| Formula | System | Theory | Remark | Si-29 contact hyperfine constant [MHz] | Anisotropic ²⁹Si hyperfine constant b (A∥ = a + 2b) [MHz] |
|---|---|---|---|---|---|
| 4H-SiC | Au interstitial, 4H polytype, charge +2, spin 1/2, about Cs symmetry, nucleus: Si with 4 C at 1.84 to 1.89 Å, 1.84 Å from the atom with the most spin, mean of 2 alike | r2SCAN on HSE06 geometries | the isotropic part lacks core polarization | 21.1 | 0.44 |